When CuLaSrN2 (space group Cmcm) is calculated with r2SCAN, the volume is 17.8 Å³ per atom. We ran r2SCAN on FeRe2B(10-12) surface (space group P6_3/mmc) and found that its work function Φ is 4.73 eV. We ran r2SCAN on Ti2ReIr (space group P4/mmm) and found that its volume is 14.8 Å³ per atom. We ran r2SCAN on Ga2ZnSiO6 (space group P2_1/c) and found that its net magnetization is 0.00 Bohr magnetons per atom. When WTaFeMnSr2Ba2O12 (space group Cc) is calculated with HSE06, the calculated band gap Eg is 1.72 eV. We ran r2SCAN on Ti2C (dititanium carbide) (space group R-3m) and found that its density ρ is 4.52 g/cc, its energy relative to competing phases is 20 meV per atom, its cohesive energy (E_coh) is 6.39 eV atom⁻¹ and its N(EF) is 0.67 per eV per atom. When Y2Be2SiO7 (space group P-421m) is calculated with r2SCAN, the elastic shear modulus is 97 GPa and the Young modulus is 245 GPa. When RuNbCrSe6 (space group C2/m) is calculated with r2SCAN+rVV10, the formation energy from the elements is -0.72 eV atom⁻¹. We ran r2SCAN+U+rVV10 on FeYAsO6 (space group P-1) and found that its formation energy from the elements is -2.22 eV atom⁻¹. We ran r2SCAN+U on Mn3K2F9 (space group Cmmm) and found that its net magnetization is 1.00 Bohr magnetons per atom. When SnNb2F12 (space group P-3) (no spin) is calculated with r2SCAN+rVV10, the calculated minimum direct band gap is 3.75 eV. We ran HSEsol on CsTaTe3 (space group P63mc) and found that its net magnetization is 0.00 Bohr magnetons per atom.